Computed values

BH₃ adsorbed on the Cu(111) surface; optB88-vdW//rev-vdW-DF2 (remark: the same calculation in rev-vdW-DF2 missed its lab check on binding energies); harmonic free energy of adsorption at 10 Pa (200 °C) -0.13 eV; harmonic free energy of adsorption at 10 Pa (300 °C) 0.11 eV; harmonic free energy of adsorption at 10 Pa (400 °C) 0.34 eV
non-crystalline In–Ga–Zn oxide with [In]:[Ga]:[Zn] = 1:1:4, O atom (bonded to 1 Ga and 3 Zn at 1.87 to 2.01 Å), quenched structure 1, no defects; LAK on r2SCAN geometries (remark: such values missed their lab check; a learned potential made the glass); quadrupole coupling C_Q of ¹⁷O 2.34 MHz
hexagonal niobium nitride (P6̄m2), Si incorporated on the Nb sublattice (Si_Nb); DFT (r2SCAN); Bader charge of Si 1.19 e; magnetic moment of Si 0.0 μB; relaxation volume -1.2 Å³; shortest Si-N distance 1.97 Å
gas-phase dissociative electron attachment e⁻ + InMe2(acac) → InMe2⁻ + acac, acac: acetylacetonato; B2GP-PLYP-D3(BJ)//ωB97X-D3(BJ) (remark: not checked against measurements); thermochemical threshold energy at 0 K 3.00 eV